formula	space group	case	functional	remark	result
clean Si(100)-p(2×2) with buckled dimers	-	O atom (bonded to C and Si; one of 3 alike) of intact adsorbed Si(OEt)4, 0.85 nm⁻² coverage	r2SCAN+rVV10	at best metastable, as a reacted form is lower	O–C bond length 1.44 Å; O–Si bond length 1.60 Å; height above the topmost non-hydrogen atom of the adsorbate-free surface 3.7 Å
hydrogen at the Σ7 (321)[-111] symmetric tilt grain boundary in body-centered cubic molybdenum	-	Γ = 1/0.93 atoms/nm²	DFT (r2SCAN)	not checked against measurements	E_FS^seg (interstitial site in bulk Mo, solute unmoved by the cleavage, negative = binding) -1.28 eV
the reaction CCHCH(O)CHCC* → CCHCH(O)CCC* + H* on Ru(10-11)	-	-	rev-vdW-DF2	-	d_TS(C-H), breaking bond 1.56 Å; transition-state imaginary-mode wavenumber with immobile slab atoms, sign dropped 896 1/cm; net Bader charge of the adsorbate at the transition state -1.82 e; zero-point vibrational energy correction to the forward reaction barrier -0.18 eV
hexagonal CdS	-	Cu_i	r2SCAN+rVV10 with HSE06 band edges	a lower state may be missing	most positive stable charge state 1 e; lowest stable charge state q 0.00 e
Zr	P6_3/mmc	Ta on Zr's site at the I2 stacking fault on (0001)	DFT (r2SCAN)	this method missed its lab check	Δγ per 1% of sites (dilute random solution estimate) -8.4 mJ/m²
a 2-atom Mo cluster on α-cristobalite SiO2(101) with 4.9 F per nm²	-	unreacted with the surface	HSE06+D3(BJ)//r2SCAN+rVV10	the same calculation in r2SCAN+rVV10 missed its lab check	energy of the heaped or upright form less the flat-lying form 0.13 eV
reaction Co(CH2CHCH2)* → Co* + CH2CHCH2* on Co/Si-terminated CoSi(100) precovered with 8.5 SiCl per nm²	-	1.17 nm² surface supercell	harmonic transition-state theory on rev-vdW-DF2	this method missed its lab check on clean surfaces' barriers; the search may have missed a lower arrangement of the layer; a lower path may have been missed; no saddle, and the path may rise further	lg(k_fwd/s⁻¹) at 200 °C 7.2; lg(k_fwd/s⁻¹) at 300 °C 8.4; lg(k_fwd/s⁻¹) at 400 °C 9.1
the reaction SiI4* → SiI3* + I* on Si-terminated TaSi2(10-12)	-	-	optB88-vdW//rev-vdW-DF2	not checked against measurements; the surface itself rearranges	ΔE_r (each adsorbed species calculated separately) -1.64 eV